Simulation summary

Task: estimate the r2SCAN meta-GGA result for A15 V<sub>3</sub>Co.
Answer: minimum V–V interatomic distance 2.31 Å and distance between the nearest vanadium and cobalt atoms 2.58 Å

Task: estimate the r2SCAN meta-GGA result for Ba<sub>2</sub>La<sub>2</sub>O<sub>5</sub> (Pnma, #62).
Answer: distance between the nearest lanthanum and oxygen atoms 2.25 Å and distance between the nearest barium and oxygen atoms 2.64 Å

Task: estimate the r2SCAN meta-GGA result for monoclinic ZrO<sub>2</sub>.
Answer: distance between the nearest zirconium and oxygen atoms 2.05 Å

Task: estimate the r²SCAN+rVV10 result for W<sub>2</sub>MoSe<sub>4</sub>S<sub>2</sub> (P3m1, #156).
Answer: distance between the nearest tungsten and sulfur atoms 2.43 Å, distance between the nearest molybdenum and selenium atoms 2.52 Å and distance between the nearest tungsten and selenium atoms 2.52 Å

Q: What does r2SCAN meta-GGA give for La<sub>3</sub>Y<sub>13</sub>O<sub>24</sub> (C2, #5)?
A: The distance between the nearest yttrium and oxygen atoms is 2.24 Å and the distance between the nearest lanthanum and oxygen atoms is 2.35 Å.

Q: What does r²SCAN+U give for Sr3TiTaO7 (Imm2)?
A: The distance between the nearest tantalum and oxygen atoms is 1.94 Å, the distance between the nearest titanium and oxygen atoms is 1.99 Å and the distance between the nearest strontium and oxygen atoms is 2.37 Å.

Q: What does r2SCAN meta-GGA give for Zn(AsF6)F (Imma)?
A: The distance between the nearest arsenic and fluorine atoms is 1.70 Å and the distance between the nearest zinc and fluorine atoms is 1.88 Å.

Task: estimate the r²SCAN+rVV10 result for GaAlP<sub>2</sub>S<sub>8</sub> (P222, #16).
Answer: distance between the nearest phosphorus and sulfur atoms 2.06 Å, distance between the nearest aluminum and sulfur atoms 2.25 Å and distance between the nearest gallium and sulfur atoms 2.27 Å

Q: What does r2SCAN meta-GGA give for MnRhAs (P-62m, #189)?
A: The distance between the nearest rhodium and arsenic atoms is 2.46 Å and the distance between the nearest manganese and arsenic atoms is 2.66 Å.

Q: What does r²SCAN+rVV10 give for BaInAlTe4 (P4/nbm)?
A: The distance between the nearest aluminum and tellurium atoms is 2.66 Å, the distance between the nearest indium and tellurium atoms is 2.80 Å and the distance between the nearest barium and tellurium atoms is 3.59 Å.

Task: estimate the r2SCAN meta-GGA result for NASICON-type TlZr<sub>2</sub>(PO<sub>4</sub>)<sub>3</sub>.
Answer: distance between the nearest phosphorus and oxygen atoms 1.53 Å, distance between the nearest zirconium and oxygen atoms 2.07 Å and distance between the nearest thallium and oxygen atoms 2.93 Å

Q: What does r2SCAN meta-GGA give for cubic InN?
A: The distance between the nearest indium and nitrogen atoms is 2.16 Å.

Task: estimate the r2SCAN meta-GGA result for paraelectric Sn<sub>2</sub>P<sub>2</sub>S<sub>6</sub>.
Answer: distance between the nearest phosphorus and sulfur atoms 2.02 Å and distance between the nearest tin and sulfur atoms 2.70 Å

Q: What does r²SCAN+rVV10 give for Mg<sub>4</sub>ZnSe<sub>5</sub> (R3m, #160)?
A: The distance between the nearest zinc and selenium atoms is 2.45 Å and the distance between the nearest magnesium and selenium atoms is 2.55 Å.

Q: What does r²SCAN+rVV10 give for Mo<sub>3</sub>Te<sub>2</sub>Se<sub>4</sub> (P3m1, #156)?
A: The distance between the nearest molybdenum and selenium atoms is 2.54 Å and the distance between the nearest molybdenum and tellurium atoms is 2.69 Å.

Q: What does r2SCAN meta-GGA give for TiW<sub>7</sub> (Im-3m, #229)?
A: The distance between the nearest titanium and tungsten atoms is 2.74 Å and the minimum W–W interatomic distance is 2.74 Å.

Q: What does r2SCAN meta-GGA give for Sr<sub>2</sub>Nb<sub>2</sub>O<sub>7</sub> (Cmcm, #63)?
A: The distance between the nearest niobium and oxygen atoms is 1.85 Å and the distance between the nearest strontium and oxygen atoms is 2.49 Å.

Q: What does r2SCAN meta-GGA give for Ca<sub>2</sub>SiF<sub>8</sub> (C2/m, #12)?
A: The distance between the nearest silicon and fluorine atoms is 1.65 Å and the distance between the nearest calcium and fluorine atoms is 2.22 Å.

Q: What does r2SCAN meta-GGA give for Y2CrO6 (C2/c)?
A: The distance between the nearest chromium and oxygen atoms is 1.62 Å and the distance between the nearest yttrium and oxygen atoms is 2.24 Å.

Task: estimate the r²SCAN+U result for CrP<sub>3</sub>O<sub>9</sub> (P2<sub>1</sub>/c, #14).
Answer: distance between the nearest phosphorus and oxygen atoms 1.48 Å and distance between the nearest chromium and oxygen atoms 1.96 Å

Task: estimate the r2SCAN meta-GGA result for Sr<sub>4</sub>GaTaO<sub>8</sub> (Cmmm, #65).
Answer: distance between the nearest tantalum and oxygen atoms 1.96 Å, distance between the nearest gallium and oxygen atoms 1.98 Å and distance between the nearest strontium and oxygen atoms 2.43 Å

Task: estimate the r²SCAN+U result for FeAl(BO<sub>3</sub>)<sub>2</sub> (R-3, #148).
Answer: distance between the nearest boron and oxygen atoms 1.38 Å, distance between the nearest aluminum and oxygen atoms 1.92 Å and distance between the nearest iron and oxygen atoms 2.05 Å

Q: What does r²SCAN+rVV10 give for WOCl4 (I4)?
A: The distance between the nearest tungsten and oxygen atoms is 1.73 Å and the distance between the nearest tungsten and chlorine atoms is 2.29 Å.

Q: What does r²SCAN+rVV10 give for ZnBeTe<sub>2</sub> (Pmn2<sub>1</sub>, #31)?
A: The distance between the nearest beryllium and tellurium atoms is 2.43 Å and the distance between the nearest zinc and tellurium atoms is 2.60 Å.